Simulation summary

| Formula | Space group | Case | Theory | Remark | Result |
|---|---|---|---|---|---|
| rutile SnO2 | P42/mnm | - | MS2 | - | lowest zone-center optical phonon frequency (negative if imaginary) 110.3 cm^-1 |
| cubic Li3Pt intermetallic | Fm-3m | - | DFT-PBE | without LO-TO splitting | highest optical phonon frequency at Γ 403 cm^-1 |
| cubic Zn2SmNd intermetallic | Fm-3m | - | PET-OMat-S (machine-learned potential) | - | atomic volume 24.5 Å³/atom |
| BiSbS3 | - | nanosheet | DFT-PBEsol | doubtful | E_vac − E_VBM 6.03 eV |
| rhombohedral AgAu3O2 (silver gold oxide) | R-3m | - | r2SCAN+rVV10 | - | calculated Eg^dir 1.359 eV |
| hexagonal GaAlCO | P63mc | - | GW (G0W0 from PBE) | - | calculated Eg^dir 1.726 eV |
| CsRbZrF6 | P-3m1 | P-3m1 order with 100% unlike pairs | PET-MAD-S 1.6 (machine-learned potential) | - | polycrystalline shear wave velocity 1.778 km/s; elastic Debye temperature θD 223.6 K |
| WSTe | - | nanosheet | DFT-r2SCAN | doubtful | E_vac − E_VBM 4.40 eV |